Simulation summary

Compound & System & Functional & Remark & Adiabatic ionization energy [eV] \\
\hline
gaseous Co(CO)(PF3) & name: carbonyl(trifluorophosphine)cobalt & ωB97M-V//ωB97X-D3(BJ) & not checked against measurements & 6.57 \\